r²SCAN gives beta-K2SO4-type Rb2MoO4 a density of states effective mass for electrons of 10 m0, an electron effective density of states (Nc) at 300 K of 8.3e+20 cm^-3, a splitting between the lowest and second-lowest conduction bands of 0.00 eV, a hole effective mass mp* of 10 m0, a mdh* of 8.1 m0 and a VB effective density of states at 300 K of 5.8e+20 cm^-3.

r²SCAN predicts that Ba2Cu2PtO6 [R-3m, no. 166] has a density of states effective mass for electrons of 4.7 m0, an electron effective density of states (Nc) at 300 K of 2.6e+20 cm^-3, a CB1–CB2 separation within the CBM spin channel of 0.14 eV, a hole effective mass mp* of 5.9 m0, a mdh* of 9.3 m0 and a VB effective density of states at 300 K of 7.1e+20 cm^-3.

r²SCAN gives YAg3P2S8 [C2/c, no. 15] a density of states effective mass for electrons of 1.5 m0, an electron effective density of states (Nc) at 300 K of 4.5e+19 cm^-3, a splitting between the lowest and second-lowest conduction bands of 0.00 eV, a hole effective mass mp* of 4.1 m0, a mdh* of 6.7 m0 and a VB effective density of states at 300 K of 4.3e+20 cm^-3.

r2SCAN+rVV10 predicts that Ba4Sb2O [I4mm, no. 107] has a density of states effective mass for electrons of 0.30 m0, an electron effective density of states (Nc) at 300 K of 4.1e+18 cm^-3, a splitting between the lowest and second-lowest conduction bands of 0.35 eV, a hole effective mass mp* of 0.36 m0, a mdh* of 0.90 m0 and a VB effective density of states at 300 K of 2.2e+19 cm^-3.

r²SCAN gives KCdRhF6 [Imma, no. 74] a density of states effective mass for electrons of 4.8 m0, an electron effective density of states (Nc) at 300 K of 2.6e+20 cm^-3, a splitting between the lowest and second-lowest conduction bands of 0.96 eV, a hole effective mass mp* of 4.7 m0, a mdh* of 10 m0 and a VB effective density of states at 300 K of 8.3e+20 cm^-3.

r²SCAN predicts that EuHfO3 [Imma, no. 74] has a density of states effective mass for electrons of 0.32 m0, an electron effective density of states (Nc) at 300 K of 4.6e+18 cm^-3, a CB1–CB2 separation within the CBM spin channel of 0.27 eV, a separation between Ec↑ and Ec↓ of 0.24 eV, a mdh* of 35 m0 and a VB effective density of states at 300 K of 5.2e+21 cm^-3.

r2SCAN+U+rVV10 gives NiZrBr6 [P-31m, no. 162] a density of states effective mass for electrons of 29 m0, an electron effective density of states (Nc) at 300 K of 4e+21 cm^-3, a CB1–CB2 separation within the CBM spin channel of 0.00 eV, a hole effective mass mp* of 1.9 m0, a mdh* of 2.8 m0 and a VB effective density of states at 300 K of 1.2e+20 cm^-3.

r2SCAN+U+rVV10 gives RbCaCrCl6 [P-31c] a density of states effective mass for electrons of 16 m0, an electron effective density of states (Nc) at 300 K of 1.6e+21 cm^-3, a CB1–CB2 separation within the CBM spin channel of 0.00 eV, a separation between Ec↑ and Ec↓ of 1.32 eV, a hole effective mass mp* of 14 m0 and a mdh* of 10 m0.

r²SCAN gives Mg6Sb2PN [Fm-3m, no. 225] a density of states effective mass for electrons of 0.53 m0, an electron effective density of states (Nc) at 300 K of 9.7e+18 cm^-3, a splitting between the lowest and second-lowest conduction bands of 0.00 eV, a hole effective mass mp* of 0.44 m0, a mdh* of 1.1 m0 and a VB effective density of states at 300 K of 3e+19 cm^-3.

r²SCAN predicts that AlTiTaO6 [P42nm] has a density of states effective mass for electrons of 1.7 m0, an electron effective density of states (Nc) at 300 K of 5.8e+19 cm^-3, a splitting between the lowest and second-lowest conduction bands of 0.23 eV, a hole effective mass mp* of 1.8 m0, a mdh* of 1.9 m0 and a VB effective density of states at 300 K of 6.5e+19 cm^-3.

r²SCAN predicts that In6IrO12 [R-3] has a density of states effective mass for electrons of 8.2 m0, an electron effective density of states (Nc) at 300 K of 5.9e+20 cm^-3, a CB1–CB2 separation within the CBM spin channel of 0.00 eV, a hole effective mass mp* of 5.4 m0, a mdh* of 4.9 m0 and a VB effective density of states at 300 K of 2.7e+20 cm^-3.

r2SCAN+rVV10 gives La5InSe8 [I-4, no. 82] a density of states effective mass for electrons of 0.82 m0, an electron effective density of states (Nc) at 300 K of 1.9e+19 cm^-3, a splitting between the lowest and second-lowest conduction bands of 0.20 eV, a hole effective mass mp* of 0.76 m0, a mdh* of 1.2 m0 and a VB effective density of states at 300 K of 3.2e+19 cm^-3.

r2SCAN+rVV10 gives SrGe2As2 [P42mc] a density of states effective mass for electrons of 1.4 m0, an electron effective density of states (Nc) at 300 K of 4e+19 cm^-3, a splitting between the lowest and second-lowest conduction bands of 0.09 eV, a hole effective mass mp* of 0.28 m0, a mdh* of 0.27 m0 and a VB effective density of states at 300 K of 3.5e+18 cm^-3.

r2SCAN+U predicts that V2O2F3 [Cc] has a density of states effective mass for electrons of 12 m0, an electron effective density of states (Nc) at 300 K of 9.9e+20 cm^-3, a CB1–CB2 separation within the CBM spin channel of 0.09 eV, a hole effective mass mp* of 7.9 m0, a mdh* of 12 m0 and a VB effective density of states at 300 K of 1e+21 cm^-3.

r²SCAN gives Na3Ho3SnS8 [R-3m, no. 166] a density of states effective mass for electrons of 0.42 m0, an electron effective density of states (Nc) at 300 K of 6.8e+18 cm^-3, a splitting between the lowest and second-lowest conduction bands of 1.85 eV, a hole effective mass mp* of 1.0 m0, a mdh* of 2.3 m0 and a VB effective density of states at 300 K of 8.7e+19 cm^-3.

r2SCAN+U gives MgCrP4O12 [C2/c, no. 15] a density of states effective mass for electrons of 2.2 m0, an electron effective density of states (Nc) at 300 K of 8.2e+19 cm^-3, a CB1–CB2 separation within the CBM spin channel of 0.40 eV, a separation between Ec↑ and Ec↓ of 1.27 eV, a hole effective mass mp* of 26 m0 and a mdh* of 9.3 m0.